DFT results

Within BEEF-vdW, Zn2Hg3SSe4 in R3m, #160 is found to have an enthalpy of formation of -0.30 eV per atom.
MgSn3S2Se2 in R-3m, #166 was studied in SevenNet-l3i5 (machine-learned potential), where its enthalpy of formation equals -0.62 eV per atom.
Within RPA@r²SCAN, ZnSc2SnO6 in R3 (remark: doubtful: it includes the strain energy of another functional's geometry) is found to have an enthalpy of formation of -2.81 eV per atom.
Within LDA, Ag2Zn3Ga3 intermetallic in R32, #155 is found to have an enthalpy of formation of -0.01 eV per atom.
Within LDA, HfZrSi2C4 in P3m1, #156 (remark: doubtful: it includes the strain energy of another functional's geometry) is found to have an enthalpy of formation of -0.07 eV per atom.
Li5PSe in P4/mmm, #123 was studied in r2SCAN, where its enthalpy of formation equals -1.04 eV per atom.
Within r2SCAN, iron germanide (Fe5Ge7) in I4mm, #107 (remark: doubtful) is found to have an enthalpy of formation of 0.10 eV per atom.
Within LDA, PbGe2Si5 in Pmm2, #25 is found to have an enthalpy of formation of 0.16 eV per atom.
Ba2SiTeSe3 in P21/m, #11 was studied in r2SCAN, where its enthalpy of formation equals -1.62 eV per atom.
Within MACE-MPA-0 (machine-learned potential), Pb4CdSe2Te3 in R3m is found to have an enthalpy of formation of -0.45 eV per atom.
Within PBEsol, Ag2CuPO4 in P1, #1 is found to have an enthalpy of formation of -1.13 eV per atom.
Within r2SCAN, titanium vanadium chromium nitride (Ti2VCr2N5) in R3m, #160 (remark: doubtful: it includes the strain energy of another functional's geometry) is found to have an enthalpy of formation of -1.33 eV per atom.